[DFT-r2SCAN] ZnTeO4 (space group No. 65): net moment = 0.0 μB per atom
[DFT-r2SCAN] InAl2P3 (space group No. 9): computed least direct gap = 2.15 eV
[DFT-PBEsol] Ba15Sn8MoTe24 (space group No. 1): net moment = 0.1 μB per atom
[DFT-r2SCAN] CuHgInTe3 (space group Cm): volume = 32 Å³ per atom
[DFT-r2SCAN] Sc2AsS (space group Pnma): surface energy of the lowest termination of the easiest face = 0.94 J/m², work function of the lowest termination of the easiest face = 3.86 eV
[G0W0 with spin-orbit coupling] YInSe3 (space group No. 36): computed band gap = 2.5 eV
[r2SCAN+rVV10] InAl7Si16O40(O2)4 (space group No. 1): bulk modulus = 61 GPa
[r2SCAN+U, scaled to measurement] chalcopyrite magnesium silicon nitride: energy of Mn²⁺'s emission from r2SCAN+U = 1.99 eV
[DFT-r2SCAN] Zr15TiSi16 (space group Cm): computed band gap = 0.0 eV
[the study of doping limits (r2SCAN+rVV10, against HSE06's band edges)] Pb4SeCl6 (space group Cm): n-type doping limit below the conduction-band bottom = 1.03 eV, p-type doping limit above the valence-band top = 1.35 eV
[DFT-r2SCAN] Gd3BiTa12O36 (space group Cm), (110) surface: surface energy = 1.2 J/m²
[RPBE] (31-1) Rh2In5 surface (space group No. 12) (remark: on (31−1), next to Rh): energy of H2's fragments side by side in RPBE = -0.11 eV